DFT results

PBEsol gives K2PbI4 (space group Imma, orthorhombic) a compression modulus of 16 GPa. CAM-B3LYP gives Ga5AlB2N8 (space group P3m1) (at 12 GPa) a calculated minimum direct energy gap of 7.558 eV. HSE06 gives Cu2Al3 (space group P-3m1, trigonal) (ε_biax = -0.8% in the (10-10) plane) a density of electronic states g(E) within roughly 0.2 eV on either side of the Fermi level of 0.179 states/eV per atom. SevenNet-0 (machine-learned potential) predicts that Sr2ZrO2Se2 (space group I4/mmm, tetragonal) has a formation energy of -2.49 eV per atom.